compound & case & theory & remark & Fermi level, counted upwards from the conduction band minimum, at which the ion takes two electrons and parts into a neutral O vacancy and a distant ion (charge +1) [eV] \\
\hline
F on O's site in amorphous InGaZnO4 (cooled at 3 K/ps) & at an O site originally bonded to In at 2.06 Å, In at 2.09 Å, In at 2.10 Å & HISS & a learned potential made the glass; not checked against measurements; one site in one model & 0.22 \\